Computed values

trigonal AlC<sub>2</sub>NSi<sub>2</sub> in P3m1, temperature: 300, grain: 20; Boltzmann equation in r²SCAN+rVV10; mean κ<sub>lat</sub> at T = 300 K obtained by solving the phonon Boltzmann equation with r2SCAN force constants: 265.56 W m-1 K-1; r2SCAN BTE phonon thermal conductivity κ<sub>ph</sub> in the direction of poorest heat conduction at 300 K: 214.19 W m-1 K-1; highest-to-lowest directional ratio of lattice thermal conductivity κ<sub>l</sub> at 300 K obtained by solving the BTE with r2SCAN force constants: 1.36; average relative linewidth ⟨Γ/ω⟩ at 300 K from the r2SCAN phonon Boltzmann equation: 0.16 %; wave-like tunneling fraction of the lattice thermal conductivity at 300 K from the Boltzmann transport equation with r2SCAN: 0.22 %; average lattice thermal conductivity at 300 K for a grain size of 20 nm (r2SCAN+rVV10): 30.7 W m-1 K-1
tetragonal Ag<sub>2</sub>GeMgTe<sub>4</sub> in I-42m, temperature: 300; Boltzmann equation in r²SCAN; mean κ<sub>lat</sub> at T = 300 K obtained by solving the phonon Boltzmann equation with r2SCAN force constants: 1.13 W m-1 K-1; r2SCAN BTE phonon thermal conductivity κ<sub>ph</sub> in the direction of poorest heat conduction at 300 K: 0.88 W m-1 K-1; highest-to-lowest directional ratio of lattice thermal conductivity κ<sub>l</sub> at 300 K obtained by solving the BTE with r2SCAN force constants: 1.41; average relative linewidth ⟨Γ/ω⟩ at 300 K from the r2SCAN phonon Boltzmann equation: 4.28 %; wave-like tunneling fraction of the lattice thermal conductivity at 300 K from the Boltzmann transport equation with r2SCAN: 8.48 %
orthorhombic CuO<sub>8</sub>Ta<sub>3</sub> in Ibam, temperature: 300; Boltzmann equation in r²SCAN; mean κ<sub>lat</sub> at T = 300 K obtained by solving the phonon Boltzmann equation with r2SCAN force constants: 4.56 W m-1 K-1; smallest principal value of the lattice thermal conductivity tensor at 300 K calculated with the r²SCAN functional: 3.51 W m-1 K-1; r2SCAN anisotropy ratio (max/min) of the lattice thermal conductivity κ<sub>L</sub> at 300 K: 1.6; mean phonon Γ/ω (r2SCAN, 300 K): 2.5 %; wave-like tunneling fraction of the lattice thermal conductivity at 300 K from the Boltzmann transport equation with r2SCAN: 15.35 %
orthorhombic SnTe in Pnma, temperature: 300; Boltzmann equation in r²SCAN+rVV10; mean κ<sub>lat</sub> at T = 300 K obtained by solving the phonon Boltzmann equation with r2SCAN force constants: 1.34 W m-1 K-1; r2SCAN BTE phonon thermal conductivity κ<sub>ph</sub> in the direction of poorest heat conduction at 300 K: 0.63 W m-1 K-1; highest-to-lowest directional ratio of lattice thermal conductivity κ<sub>l</sub> at 300 K obtained by solving the BTE with r2SCAN force constants: 3.27; average relative linewidth ⟨Γ/ω⟩ at 300 K from the r2SCAN phonon Boltzmann equation: 1.88 %; wave-like tunneling fraction of the lattice thermal conductivity at 300 K from the Boltzmann transport equation with r2SCAN: 4.37 %; vs expt.: SnTe (Fm-3m): thermal conductivity = 9.1 W/(m K) (300 K)
orthorhombic BiHLa<sub>3</sub>O<sub>3</sub>SbTh in Pmm2, temperature: 300; Boltzmann equation in r²SCAN; mean κ<sub>lat</sub> at T = 300 K obtained by solving the phonon Boltzmann equation with r2SCAN force constants: 5.20 W m-1 K-1; r2SCAN BTE phonon thermal conductivity κ<sub>ph</sub> in the direction of poorest heat conduction at 300 K: 2.49 W m-1 K-1; highest-to-lowest directional ratio of lattice thermal conductivity κ<sub>l</sub> at 300 K obtained by solving the BTE with r2SCAN force constants: 2.63; average relative linewidth ⟨Γ/ω⟩ at 300 K from the r2SCAN phonon Boltzmann equation: 1.30 %; wave-like tunneling fraction of the lattice thermal conductivity at 300 K from the Boltzmann transport equation with r2SCAN: 2.00 %
tetragonal BeO<sub>2</sub>Zn in I-42d, temperature: 300; Boltzmann equation in r²SCAN; mean κ<sub>lat</sub> at T = 300 K obtained by solving the phonon Boltzmann equation with r2SCAN force constants: 26.73 W m-1 K-1; r2SCAN BTE phonon thermal conductivity κ<sub>ph</sub> in the direction of poorest heat conduction at 300 K: 23.44 W m-1 K-1; highest-to-lowest directional ratio of lattice thermal conductivity κ<sub>l</sub> at 300 K obtained by solving the BTE with r2SCAN force constants: 1.21; average relative linewidth ⟨Γ/ω⟩ at 300 K from the r2SCAN phonon Boltzmann equation: 0.90 %; wave-like tunneling fraction of the lattice thermal conductivity at 300 K from the Boltzmann transport equation with r2SCAN: 1.13 %
hexagonal ordered WSe<sub>0.5</sub>S<sub>1.5</sub> in P-6m2, temperature: 300; Boltzmann equation in r²SCAN+D4; mean κ<sub>lat</sub> at T = 300 K obtained by solving the phonon Boltzmann equation with r2SCAN force constants: 98.56 W m-1 K-1; r2SCAN BTE phonon thermal conductivity κ<sub>ph</sub> in the direction of poorest heat conduction at 300 K: 0.99 W m-1 K-1; κ<sub>L</sub>,max/κ<sub>L</sub>,min (r2SCAN+vdW, 300 K): 148.4; mode-averaged phonon linewidth normalized by frequency at 300 K in r2SCAN with van der Waals corrections: 0.2 %; wave-like tunneling fraction of the lattice thermal conductivity at 300 K from the Boltzmann transport equation with r2SCAN: 0.00 %
YbBe2P2 in P-3m1, temperature: 300, grain: 50; Boltzmann equation in r²SCAN+rVV10 (remark: without scattering by electrons); mean κ<sub>lat</sub> at T = 300 K obtained by solving the phonon Boltzmann equation with r2SCAN force constants: 20.94 W m-1 K-1; r2SCAN BTE phonon thermal conductivity κ<sub>ph</sub> in the direction of poorest heat conduction at 300 K: 14.84 W m-1 K-1; highest-to-lowest directional ratio of lattice thermal conductivity κ<sub>l</sub> at 300 K obtained by solving the BTE with r2SCAN force constants: 1.62; average lattice thermal conductivity at 300 K for a grain size of 50 nm (r2SCAN+rVV10): 8.5 W m-1 K-1